Computed values

Mo5Al2C3 (R-3m) was studied in r2SCAN, where its ρ_calc equals 7.427 g/cm3, its mean distance to the closest neighbouring atom equals 2.242 Å, its a-axis lattice constant equals 3.033 Å, its c equals 47.97 Å and its mean first-shell distance at the Mo site equals 2.130 Å. Within r2SCAN, Al6 As1 N1 P4 (P3m1) is found to have a ρ_calc of 2.717 g/cm3, a mean distance to the closest neighbouring atom of 2.257 Å, an a-axis lattice constant of 3.775 Å, a c of 18.55 Å and a mean first-shell distance at the Al site of 2.313 Å. Al7 Ni1 (I4/mmm) was studied in r2SCAN, where its ρ_calc equals 3.462 g/cm3, its mean distance to the closest neighbouring atom equals 2.694 Å, its a-axis lattice constant equals 3.918 Å, its c equals 15.47 Å and its Al-site bond length averaged over the 12 nearest neighbours equals 2.768 Å. Within r2SCAN, W5Cr4 (I4/mmm) is found to have a ρ_calc of 14.86 g/cm3, a mean distance to the closest neighbouring atom of 2.595 Å, an a-axis lattice constant of 9.098 Å, a c of 3.043 Å and a W-site bond length averaged over the 14 nearest neighbours of 2.813 Å. Within r2SCAN, Ga1 Hg1 Sb1 Se1 (R3m) is found to have a ρ_calc of 6.703 g/cm3, a mean distance to the closest neighbouring atom of 2.560 Å, an a-axis lattice constant of 4.348 Å, a c of 21.38 Å and a Se-site bond length averaged over the 4 nearest neighbours of 2.671 Å. Cs1 Mo2 O8 Sc1 (P-3m1) was studied in HSE06, where its ρ_calc equals 3.385 g/cm3, its mean distance to the closest neighbouring atom equals 1.909 Å, its a-axis lattice constant equals 5.838 Å, its c equals 8.274 Å and its Mo-site bond length averaged over the 4 nearest neighbours equals 1.755 Å. Mg2 Se1 Sn3 Te4 (R3m) was studied in PBEsol, where its ρ_calc equals 5.870 g/cm3, its mean distance to the closest neighbouring atom equals 3.005 Å, its a-axis lattice constant equals 4.306 Å, its c equals 52.55 Å and its Mg-site bond length averaged over the 6 nearest neighbours equals 2.983 Å. Co8 W1 (I4/mmm) was studied in r2SCAN, where its ρ_calc equals 10.70 g/cm3, its mean distance to the closest neighbouring atom equals 2.460 Å, its a-axis lattice constant equals 7.550 Å, its c equals 3.567 Å and its Co-site bond length averaged over the 12 nearest neighbours equals 2.515 Å. F3 P1 S1 (Pnma) was studied in r2SCAN+D3(BJ), where its ρ_calc equals 2.198 g/cm3, its mean distance to the closest neighbouring atom equals 1.652 Å, its a-axis lattice constant equals 8.172 Å, its unit-cell parameter b equals 7.504 Å, its c equals 5.914 Å and its mean first-shell distance at the P site equals 1.814 Å. Experiment gives S2 Si1 (orthorhombic, Ibam) a density of 2.02 g/cm³. Within PBEsol, S2 Si1 (C2) is found to have a ρ_calc of 1.874 g/cm3, a mean distance to the closest neighbouring atom of 2.132 Å, an a-axis lattice constant of 8.449 Å, a unit-cell parameter b of 14.85 Å, a c of 5.717 Å and a lattice parameter β (conventional cell) of 114.4 °. Within r2SCAN, Cd1 Hg1 Se1 Te1 (Fmm2) is found to have a ρ_calc of 6.692 g/cm3, a mean distance to the closest neighbouring atom of 2.718 Å, an a-axis lattice constant of 9.019 Å, a unit-cell parameter b of 9.037 Å and a c of 25.31 Å. Ca2 Ga1 Li4 Zn3 (P-4m2) was studied in r2SCAN, where its ρ_calc equals 3.029 g/cm3, its mean distance to the closest neighbouring atom equals 2.724 Å, its a-axis lattice constant equals 4.245 Å, its c equals 11.37 Å and its mean first-shell distance at the Li site equals 2.630 Å. Within PBEsol, FePd2 (Pnma) is found to have a ρ_calc of 10.81 g/cm3, a mean distance to the closest neighbouring atom of 2.625 Å, an a-axis lattice constant of 5.359 Å, a unit-cell parameter b of 3.847 Å, a c of 8.003 Å and a Fe-site bond length averaged over the 12 nearest neighbours of 2.686 Å. Within r2SCAN, Ga1 In4 P5 (R-3m) is found to have a ρ_calc of 5.698 g/cm3, a mean distance to the closest neighbouring atom of 2.695 Å, an a-axis lattice constant of 3.830 Å, a c of 47.08 Å and a P-site bond length averaged over the 6 nearest neighbours of 2.712 Å. ZrPt2SSe5 (Cm) was studied in HSE06+D3, where its ρ_calc equals 7.461 g/cm3, its mean distance to the closest neighbouring atom equals 2.495 Å, its a-axis lattice constant equals 18.44 Å, its unit-cell parameter b equals 3.695 Å, its c equals 5.936 Å and its lattice parameter β (conventional cell) equals 91.78 °. Within r2SCAN+rVV10, Cd1 F2 H4 O2 (C2/m) is found to have a ρ_calc of 3.640 g/cm3, a mean distance to the closest neighbouring atom of 1.270 Å, an a-axis lattice constant of 6.394 Å, a unit-cell parameter b of 7.953 Å, a c of 3.420 Å and a lattice parameter β (conventional cell) of 102.0 °.